Calculations on a two-dimensional structure of ordered Sb2SSe0.5Te1.5 (Cm, #8) (2L) with LDA (remark: doubtful: the gap is so narrow that the bands may be crossed or inverted) yield a calculated smallest direct gap of 0.274 eV.

With r2SCAN, we obtain for SrCO3 (Ama2, #40) (remark: doubtful) a mean electron effective mass of 0.78 m_e.

With PBEsol, we obtain for a substitutional Mo impurity at the Cr site (site 1 of 2) in HfNb2Cr2N5 (R3m, #160) (1 of 8 replaced) a density of states within about 0.4 eV of the Fermi level of 0.383 states/eV per atom, a spin polarisation near the Fermi level of -7.46 %, a net spin moment of the cell of 14.4 μB and a largest spin moment on one atom of 2.014 μB.

With GW (G0W0@r²SCAN), we obtain for Sc3InCr2O12 (Amm2, #38) a median energy of the optical transitions of 7.911 eV.